Calculated properties

At the r²SCAN level, tetragonal Ag$_2$MgGeSe$_4$ (No. 121) shows a magnetic moment per atom of 0.00 Bohr magnetons per atom.
According to r²SCAN, trigonal Sb$_2$SeS$_2$ (No. 156) has a magnetic moment per atom of 0.00 Bohr magnetons per atom.
According to r²SCAN, orthorhombic ordered Zr$_{0.75}$Ti$_{0.25}$O$_2$ (No. 42) has a magnetic moment per atom of 0.00 Bohr magnetons per atom.
At the r2SCAN+D4 level, trigonal ordered GaSe$_{0.75}$S$_{0.25}$ (No. 156) shows a magnetic moment per atom of 0.00 Bohr magnetons per atom.